methyl-terminated amorphous SiO2 with residual OH (2.8 Si-CH3 and 1.4 OH per nm²), a model of SiOCH, reaction Ru(tmm)(CO)3 → Ru(tmm)(CO)2* + CO (Ru(tmm)(CO)3 = tricarbonyl(trimethylenemethane)ruthenium) at a full inhibitor layer of butyl(dimethylamino)dimethylsilane (bound by SiMe2(nBu)(NMe2) + H* → SiC6H15* + C2H7N; 0.7 per nm²), A = 1.45 nm², P = 10 Pa | transition-state theory on r2SCAN+rVV10 (remark: not checked against measurements; from a constrained structure, not a true saddle; one patch of a glass that a learned potential made; the slab may have a lower form; with estimated vibrations) | log10 of the net rate per site in s⁻¹ at 150 °C, ignoring competing reactions: -18.7 | log10 of the net rate per site in s⁻¹ at 250 °C, ignoring competing reactions: -15.1 | log10 of the net rate per site in s⁻¹ at 350 °C, ignoring competing reactions: -12.7
amorphous Si3N4 substrate (NH2 density 4.3/nm², NH density 4.3/nm²) after HF-eliminating chemisorption of the MoF6 precursor on N-H* to give N-MoF5*, reaction MoF5* + H2 → MoHF4* + HF, A = 1.16 nm², P = 10 Pa | transition-state theory on rev-vdW-DF2//r2SCAN+rVV10 (remark: not checked against measurements; its edge-sharing tetrahedra may be unusually reactive; one patch of a glass that a learned potential made; the precursor's own reaction is doubtful; the saddle may be that of another motion; the slab has a lower form) | log10 of the net rate per site in s⁻¹ at 150 °C, ignoring competing reactions: -13.1 | log10 of the net rate per site in s⁻¹ at 250 °C, ignoring competing reactions: -9.6 | log10 of the net rate per site in s⁻¹ at 350 °C, ignoring competing reactions: -7.3 | log10 of the net rate per site in s⁻¹ at 450 °C, ignoring competing reactions: -5.7